## BaLiSn (P63/mmc, #194)
vdW-DF-C09 results
remark: without LO-TO splitting
highest-frequency Γ mode without LO–TO splitting: 307 1/cm